Computed values

- WTiAl10 [P312]: HSE06 hybrid DFT (remark: without LO-TO splitting) ω_max(Γ) 391 cm-1
- Ga2AlP2As [I-4m2], ε_biax = -0.75% in the (001) plane: HSE06 hybrid DFT theoretical band-gap energy 2.06 eV
- WPtCu [P4/nmm], -2% biaxial strain in the (110) plane: DFT (PBEsol) lowest q = 0 optical phonon frequency ν_opt (minus sign if imaginary) 55.32 cm-1
- Hf2InS [R3m]: PET-MAD-S 1.6 (machine-learned potential) ΔEf -0.86 eV per atom